First-principles data

| formula | symmetry | system | theory | remark | result | experiment |
|---|---|---|---|---|---|---|
| C$_{29}$H$_4$ | P$\bar{1}$ | - | r²SCAN+rVV10 | - | G-modulus 110 GPa; modulus of elasticity 263 GPa | - |
| K$_4$Cu$_6$O$_5$ | P$\bar{6}$2c | temperature: 300 | r²SCAN+U | - | lattice thermal conductivity along the most conductive direction at 300 K (BTE, r2SCAN+U) 0.75 W/m·K; average κ$_L$ at 300 K without isotope scattering (r2SCAN+U, phonon BTE) 0.53 W/m·K; Γ$_{4ph}$/Γ$_{total}$ of heat-carrying phonons at 300 K (r2SCAN+U, BTE) 30.6 %; MFP above which phonons contribute half of κ$_L$ at 300 K from the Boltzmann transport equation with r²SCAN+U 3.4 nm; κ$_{ph}$,a (300 K, r2SCAN+U BTE) 0.42 W/m·K; b-axis κ$_L$ at 300 K from the phonon BTE with r2SCAN+U 0.42 W/m·K | - |
| Co$_3$InSnS$_2$ | R$\bar{3}$m | - | AMSET without the carriers' screening of phonons (r²SCAN's bands fitted to HSE06's, with spin-orbit coupling) | - | relative contribution of polar optical phonons to electron scattering in the pure crystal at 300 K 84 %; AMSET peak σS² along the most favourable axis divided by σS² along the least favourable axis at equal n-type doping and 300 K 1.5; n-type PF_max at 300 K (AMSET, best axis) 64.0 μW/(cm K²); electrical conductivity at an electron concentration of 10¹⁹ cm⁻³ and 300 K (AMSET) 25 S/cm; AMSET carrier mobility at an n-type doping level of 10¹⁹ cm⁻³ and T = 300 K 15 cm² V⁻¹ s⁻¹ | - |
| HgO | F-43m | - | r²SCAN+rVV10 | - | crystallographic density D$_x$ 10.28 g/cc; E$_{hull}$ (compound itself excluded from the hull) 196 meV/atom; E$_{coh}$ 2.05 eV atom⁻¹; DOS at the Fermi level 0.07 per eV per atom | HgO (Pnma): cohesive energy 400 kJ/mol (heats of formation); HgO (montroydite, Pnma): density 11.1 g/cm³ |
| Ba(N$_3$)F | P4/nmm | - | HSE06 hybrid DFT | - | formation energy from the elements -1.3 eV atom⁻¹ | - |
| PHF$_4$ | Fmm2 | - | r²SCAN+rVV10 | - | calculated VBM–CBM gap 8.0 eV | - |
| Pb$_3$Hf$_2$S$_7$ | Pnma | - | r²SCAN+rVV10 | - | bulk modulus B$_0$ 58 GPa | - |
| HgCd$_3$Sb$_4$AsP$_3$ | P2$_1$ | - | HSE06 hybrid DFT | - | calculated VBM–CBM gap 1.0 eV | - |
| ZnMn2O3 | Imm2 | - | r²SCAN+U | - | crystallographic density D$_x$ 4.84 g/cc; E$_{hull}$ (compound itself excluded from the hull) 16 meV/atom | - |
| Sc$_3$InO$_6$ | R3 | temperature: 300 | Boltzmann equation in PET-MAD, on a structure that the potential relaxed and DFT didn't | - | proportion of lattice thermal conductivity due to interband phonon tunnelling at 300 K (Boltzmann transport, machine-learned interatomic potential) 4.16 %; fractional four-phonon scattering rate Γ$_4$/Γ$_{tot}$ of heat-carrying phonons at 300 K from the Boltzmann transport equation (BTE) using an ML interatomic potential 3.1 %; thermal-conductivity-weighted median phonon mean free path at 300 K from the BTE with a machine-learning interatomic potential 62.3 nm; lattice contribution to the a-axis thermal conductivity at 300 K (MLFF + BTE) 9.91 W/m·K; lattice thermal conductivity along the b axis at 300 K from the Boltzmann transport equation with a machine-learning potential 9.91 W/m·K; phonon thermal conductivity along the c axis at 300 K from the BTE with an ML potential 10.36 W/m·K | - |
| CTe$_2$ | Cmce | (111) slab | r²SCAN+rVV10 | - | surface energy γ 0.1 J/m^2 | - |
| LiMg$_2$SbP | Cmcm | (110) slab | r²SCAN+rVV10 | - | WF 3.6 eV | - |
| Cu$_2$HgZn$_2$Si$_2$Te$_8$ | P$\bar{4}$ | temperature: 600, bands: hse06, carriers: holes, doping: 19 | phonons at Γ and the response to a field (r²SCAN) | - | ε$_{static}$ as supplied to AMSET 13.4; effective polar phonon energy 16 meV | - |
| Bi4Se2S | R-3m | - | optB86b-vdW | - | total magnetic moment per atom 0.0 μB/atom | - |
| Na$_6$Bi$_2$Mg$_2$HgCdO$_{12}$ | P2 | temperature: 300 | r2SCAN meta-GGA | - | phonon thermal conductivity κ$_{ph}$ in the direction where it is highest, from the Boltzmann equation with r2SCAN at 300 K 2.79 W/m·K; lattice contribution to the thermal conductivity at 300 K (directional average, single isotope per element, r2SCAN + BTE) 2.50 W/m·K; four-phonon scattering fraction for heat-carrying modes at 300 K from the Boltzmann transport equation with r2SCAN 6.1 %; MFP below which phonons contribute 50% of κ$_{lat}$ at 300 K (r²SCAN, BTE) 24.8 nm; κ$_{ph}$,a (300 K, r2SCAN BTE) 2.78 W/m·K; lattice thermal cond. κ$_{latt}$ ∥ b (T = 300 K, r2SCAN, Boltzmann eq.) 2.70 W/m·K | - |
| NaPd$_3$H$_4$ | Pbam | - | a learned potential, harmonic, on a structure that the potential relaxed and DFT didn't | - | lowest Γ-point optical phonon frequency from a machine-learned potential (negative if imaginary) 56 cm⁻¹; highest zone-centre mode wavenumber from an ML force field neglecting LO/TO splitting 1290 cm⁻¹; phonon ω$_{min}$ over cell-doubling q (ML potential, < 0 if imaginary) 29 cm⁻¹; imaginary soft-mode frequency from an ML potential (most negative value, 0 if none) -34 cm⁻¹; maximum phonon frequency (machine-learning potential) 1490 cm⁻¹ | - |
| Pd$_2$Be | R$\bar{3}$m | - | r2SCAN meta-GGA | - | formation energy from the elements -0.4 eV atom⁻¹ | - |
| Ti$_2$Ag$_5$B$_2$ | Pmmn | (001) slab | r2SCAN meta-GGA | - | surface energy γ 1.0 J/m^2 | - |
| Cu$_9$Zn$_2$Si$_2$ | I$\bar{4}$3m | (100) slab | r2SCAN meta-GGA | - | WF 4.5 eV | - |
| TlPbMn$_2$SeBr$_5$ | Amm2 | wavelength: 193 | HSE06 with independent particles, at long wavelengths | - | n(0) (HSE06, IPA) 2.24; HSE06 independent-particle birefringence in the long-wavelength limit 0.030 | - |
| BaV2O6 | Pbam | (101) surface | r²SCAN+rVV10 | - | surface energy γ 0.6 J/m^2 | - |
| Ag$_2$MgGeTe$_4$ | Pc | - | phonons at Γ and the response to a field (r²SCAN) | - | ε$_{static}$ as supplied to AMSET 10.8; effective polar phonon energy 21 meV | - |
| Li$_2$Ti$_3$O$_6$ | I4$_1$/amd | - | r2SCAN meta-GGA | - | absolute reflectance anisotropy between polarizations at 555 nm 40 points | - |
| Cs$_3$LuHf$_2$Ge$_3$TeO$_{16}$ | Cm | - | r²SCANh | - | calculated lowest direct bandgap 5.01 eV; crystallographic density D$_x$ 4.61 g/cc; E$_{hull}$ (compound itself excluded from the hull) 29 meV/atom | - |
| Na$_{10}$Cu$_5$Ti$_4$SnO$_{20}$ | C2/m | - | r²SCAN+U | - | calculated band gap with SOC 1.66 eV | - |
| Hg$_2$TeF$_5$ | Cm | - | DFT-LDA | - | formation energy from the elements -1.7 eV atom⁻¹ | - |
| ZnO | F$\bar{4}$3m | temperature: 300 | Boltzmann equation in PET-MAD, on a structure that the potential relaxed and DFT didn't | - | Tr(κ$_L$)/3 at 300 K (BTE, ML interatomic potential) 65.09 W/m·K; maximum directional lattice thermal conductivity κ$_{lat}$ at T = 300 K (BTE with MLIP force constants) 65.09 W/m·K; κ$_L$ along the lowest-κ direction at 300 K (MLIP, BTE) 65.09 W/m·K; lattice thermal conductivity anisotropy ratio κ$_{max}$/κ$_{min}$ at 300 K (BTE, machine-learned potential) 1.00; isotopically pure mean κ$_L$ at 300 K (MLIP, BTE) 73.35 W/m·K; average phonon linewidth as a percentage of frequency at 300 K from a BTE calculation with a machine learning potential (MLP) 0.63 % | ZnO (P63mc): thermal conductivity 60 W/(m K) (ceramic, 298 K, 0.5% porosity) |
| NaPt$_2$S$_3$ | R$\bar{3}$m | - | optB86b-vdW | - | crystallographic density D$_x$ 6.92 g/cc; E$_{hull}$ (compound itself excluded from the hull) 9 meV/atom | - |
| Li$_2$SnS$_3$ | C2/m | - | r²SCAN+rVV10 | - | total magnetic moment per atom 0.0 μB/atom | - |
| Nb$_8$InSb | R$\bar{3}$m | - | r2SCAN meta-GGA | - | total magnetic moment per atom 0.0 μB/atom | - |
| orthorhombic BaNi$_2$P$_4$ | - | (121) slab, spin-restricted | r2SCAN meta-GGA | - | WF 3.9 eV | - |
| Dy2S3 | Pnma | gap: G0W0, wavelength: 589, thickness: 500 | r2SCAN meta-GGA | 4f levels left out | calculated Kane energy at the minimum direct band gap 0.00 eV | - |